Simulation summary

With TM, we obtain for calcium incorporated on the strontium sublattice (Ca<sub>Sr</sub>) (9-fold site) in strontium digermanide (Pnma) (1 in 8) (remark: doubtful: it includes the strain energy of another functional's geometry) an energy of substitution of 0.1 eV.
Calculations on nickel incorporated on the gallium sublattice (Ni<sub>Ga</sub>) in ordered In<sub>0.25</sub>Ga<sub>0.5</sub>Al<sub>0.25</sub>Sb (P-42m) (1 in 8) with r2SCAN yield an energy of substitution of 1.6 eV.
With r²SCAN+SOC, we obtain for bismuth incorporated on the silicon sublattice (Bi<sub>Si</sub>) in Pt<sub>5</sub>PbSi (P4/mmm) (1 in 4) an energy of substitution of 3.9 eV.
Calculations on mercury incorporated on the gallium sublattice (Hg<sub>Ga</sub>) (next to 4 Co and 4 Fe) in FeCo<sub>3</sub>Ga<sub>4</sub> (P4/mmm) (1 in 16) with r2SCAN (remark: doubtful) yield an energy of substitution of 1.6 eV.
Calculations on antimony incorporated on the tellurium sublattice (Sb<sub>Te</sub>) (site 2 of 2) in BiTe<sub>2</sub>Br<sub>4</sub> (P-1) (1 in 8) with PBEsol+D3(BJ) (remark: doubtful: it includes the strain energy of another functional's geometry) yield an energy of substitution of 0.5 eV.
With PET-OMat-S (machine-learned potential), we obtain for cerium incorporated on the niobium sublattice (Ce<sub>Nb</sub>) in niobium monoxide (Pm-3m) (1 in 12) an energy of substitution of 0.0 eV.
Calculations on iodine incorporated on the selenium sublattice (I<sub>Se</sub>) in NaCl-type tin selenide (1 in 16) with revTPSS (remark: doubtful: it includes the strain energy of another functional's geometry) yield an energy of substitution of 1.0 eV.
With PBEsol, we obtain for copper incorporated on the iron sublattice (Cu<sub>Fe</sub>) in B20 iron monosilicide (1 in 16) an energy of substitution of 1.2 eV.
With r2SCAN, we obtain for bismuth incorporated on the hafnium sublattice (Bi<sub>Hf</sub>) in orthorhombic strontium hafnate (Pnma) (1 in 8) (remark: doubtful) an energy of substitution of 9.2 eV.
With HSE06, we obtain for niobium incorporated on the molybdenum sublattice (Nb<sub>Mo</sub>) (site 2 of 2) in Mo<sub>2</sub>AlC (R3m) (1 in 14) an energy of substitution of -1.0 eV.
With HSE06, we obtain for mercury incorporated on the silver sublattice (Hg<sub>Ag</sub>) in AgH<sub>3</sub>NBr (P2<sub>1</sub>/m) (1 in 8) an energy of substitution of 1.1 eV.
Calculations on chromium incorporated on the iron sublattice (Cr<sub>Fe</sub>) in Li<sub>2</sub>FeBr<sub>4</sub> (Cmmm) (1 in 4) with r2SCAN yield an energy of substitution of -0.8 eV.
Calculations on zirconium incorporated on the scandium sublattice (Zr<sub>Sc</sub>) (site 1 of 2) in YSc<sub>3</sub>Sb<sub>4</sub> (Cmmm) (1 in 12) with N12 (remark: doubtful: it includes the strain energy of another functional's geometry) yield an energy of substitution of 0.3 eV.
With PBEsol, we obtain for Zn substituting for Ge in beta-Ge3N4 (P63/m) (1 in 18) an energy of substitution of 3.4 eV.
Calculations on tantalum incorporated on the zirconium sublattice (Ta<sub>Zr</sub>) (next to 4 Mo and 9 Zr) in Zr<sub>5</sub>Mo (P4/mmm) (1 in 20) with MACE-MPA-0 (machine-learned potential) yield an energy of substitution of -0.2 eV.
Calculations on sulfur incorporated on the oxygen sublattice (S<sub>O</sub>) in Ca<sub>4</sub>OCl<sub>6</sub> (P6<sub>3</sub>mc) (1 in 4) with r2SCAN yield an energy of substitution of 3.2 eV.